{"formula": "gaseous Cr(CO)4(OH2)", "case": "name: aquatetracarbonylchromium", "xc": "ωB97X-D3(BJ)", "shortest Cr-C distance (center to ligand) [Å]": 1.835, "longest Cr-C distance (center to ligand) [Å]": 1.899, "Cr-O distance (center to ligand) [Å]": 2.114, "smallest C-Cr-C angle [degrees]": 87, "largest C-Cr-C angle [degrees]": 171, "smallest C-Cr-O angle [degrees]": 94}